Computed values

According to PET-OMat-S (machine-learned potential), tetragonal Ti₄CoZn₃(110) surface (P4/mmm) (4.3 Å thick film) has a specific surface energy of 1.59 J/m2.
At the MACE-MPA-0 (machine-learned potential) level, the (11-20) surface of Cd4ZnO5 (R3m) (3.5 Å film) shows a specific surface energy of 0.47 J/m2.